Simulation summary

## amorphous SiO$_{2}$ surface with an OH density of 4.1 nm⁻², reaction [C2H3O2]* + MoCl5 → Cl* + [C2H3O2]MoCl4 at a full inhibitor layer of acetic acid (bound by AcOH + OH* → C2H3O2* + H2O; 3.4 per nm²), supercell area 1.45 nm², p$_{gas}$ = 10 Pa
transition-state theory on HSE06-D3(BJ)//r2SCAN+rVV10 results
remark: not checked against measurements; from a constrained structure, not a true saddle; one patch of a glass that a learned potential made; the slab has a lower form; with estimated vibrations
Arrhenius activation energy of the reaction from the adsorbed state (400 °C): 1.79 eV
log10 of the rate constant of the reaction from the adsorbed state in s⁻¹ (400 °C): -0.2
log10 of the reverse rate constant in s⁻¹ (400 °C): 2.0
log10 of the reaction probability per collision (400 °C): -9.5